{"compound": "K₄Ag₂AsP", "space_group": "Amm2, no. 38", "method": "rSCAN", "remark": "doubtful: it includes the strain energy of another functional's geometry", "energy of mixing ΔE_mix (reference states: K₂AgAs and K₂AgP, both in space group Cmcm) [meV/atom]": 0.801}